{"compound": "Ru(EtCp)(dmpd) adsorbed on Ru(0001) precovered with 0.6 (EtCp) per nm²", "system": "1.59 nm² cell, dmpd: 2,4-dimethylpentadienyl", "method": "rev-vdW-DF2", "shortest bond from adsorbate C to surface Ru [Å]": 2.33, "shortest bond from adsorbate H to surface Ru [Å]": 1.92, "longest Ru-C bond length within the adsorbate [Å]": 2.29, "longest C-C bond length within the adsorbate [Å]": 1.53, "C-H bond length within the adsorbate [Å]": 1.15}